{"formula": "rhombohedral Hf32BC16N15", "sg": "R-3m, No. 166", "case": "non-spin-polarized", "xc": "DFT (r2SCAN)", "mean atomic volume [Å³/atom]": 12}